Calculations on substitutional Si on the As site (9-fold site) in SrRh₆As₄ (space group No. 187) (1 in every 12 substituted) with r2SCAN yield a density of states within about 0.4 eV of the Fermi level of 0.447 states/eV per atom.

Calculations on a (11-20) film of Mg2Pd3Sb (about 9 Å thick (on the ordered crystal's own axes), with Cd for the outermost Mg) with HSE06 yield a work function of 4.40 eV.